First-principles data

| Formula | Space group | Case | Theory | Heat of formation [eV atom⁻¹] | measured |
|---|---|---|---|---|---|
| tetragonal Tl2Mn2OF5 | I4mm | - | r2SCAN+U | -2.35 | - |
| rhombohedral CdAl2S4 | R3m | - | GGA-PBE | -0.88 | - |
| orthorhombic TiCl3 | Pmmn | no spin | r2SCAN+rVV10 | -1.97 | TiCl3 (BiI3 type, R-3): formation enthalpy = -172.5 kcal/mol (298 K) |
| rhombohedral LuMgNi4Sn2 | R-3m | - | r²SCAN | -0.34 | - |
| cubic BaZn3P3 | Pm-3n | - | r²SCAN | -0.63 | - |
| tetragonal Na3VS4 | P-42_1c | - | r2SCAN+rVV10 | -1.22 | - |
| orthorhombic W2Re4C3 | Pbcn | - | r²SCAN | 0.22 | - |
| rhombohedral KNa(BH4)2 | R-3m | - | r²SCAN | -0.42 | - |
| tetragonal KAuSe2 | P4/mbm | - | HSEsol | -0.64 | - |
| orthorhombic NaNiCl4 | Fdd2 | - | r²SCAN | -1.11 | - |
| trigonal Na2PdC2 | P-3m1 | - | r²SCAN | -0.03 | - |
| cubic MgThF6 | Fm-3m | - | PBE0 | -4.06 | - |